DFT results

According to HSE06 hybrid DFT, Sc_Hf-F_O in monoclinic hafnium dioxide [P2_1/c] (charge -1, spin 1/2, on the O site with 3 Hf at a mean 2.08 Å, about C1 symmetry, nucleus: Hf with 6 O at 2.07 to 2.28 Å and 1 F at 2.19 Å, with the most spin) (remark: hardly checked against measurements for such a metal; the orbital term is left out, and may be large; the isotropic part lacks core polarization) has a ¹⁷⁷Hf Fermi contact hyperfine interaction of -14.1 MHz and a ¹⁷⁷Hf anisotropic hyperfine parameter b (A∥ = a + 2b) of 7.13 MHz.